DFT results

- In2AgY2 [Cm, #8]: DFT (r2SCAN) calculated electronic band gap 0.00 eV
- PdTi2BaAs4 [P6_3/mmc, #194]: DFT (r2SCAN) calculated electronic band gap 0.00 eV
- WRh2O6 [Pbcn, #60]: r2SCANh calculated electronic band gap 0.00 eV
- lanthanum dititanate [Cmc2_1, #36]: hybrid DFT (HSE06) calculated electronic band gap 4.44 eV; vs expt.: La2Ti2O7 (monoclinic perovskite, P21): band gap = 3.8 eV
- OsRbO4 [I4_1/a, #88]: hybrid DFT (HSE06) calculated electronic band gap 1.80 eV
- VCuKOF5 [Cc, #9]: r2SCAN+U calculated electronic band gap 0.94 eV
- InScBa3N4 [C2/c, #15]: r2SCAN+rVV10 calculated electronic band gap 0.00 eV
- Sr2MnGeO6 [Fm-3m]: hybrid DFT (HSE06) calculated electronic band gap 1.54 eV